First-principles data

Calculations on the (01-12) surface of SrCa3N2F2 (R-3m) with DD-RSH-CAM, as a correction to r²SCAN yield an E<sub>vac</sub> − E<sub>CBM</sub> (DD-RSH-CAM) of -0.07 eV and a DD-RSH-CAM ionization potential of the most stable surface of 3.55 eV.
Calculations on the Ga<sub>2</sub>AlN<sub>3</sub> (010) surface (Imm2) with DD-RSH-CAM, as a correction to r²SCAN yield an E<sub>vac</sub> − E<sub>CBM</sub> (DD-RSH-CAM) of 2.70 eV and a DD-RSH-CAM ionization potential of the most stable surface of 7.03 eV.
With DD-RSH-CAM, as a correction to r²SCAN, we obtain for the CsKLi<sub>4</sub>Se<sub>2</sub>S (100) surface (C2/m) an E<sub>vac</sub> − E<sub>CBM</sub> (DD-RSH-CAM) of -1.14 eV and a DD-RSH-CAM ionization potential of the most stable surface of 3.16 eV.